Crystal	Space group	Method	Density of states N(E) averaged over approximately EF ± 0.2 eV [states/eV per atom]
Al₃Ga₂NSb₄	R3m	PBEsol	0.160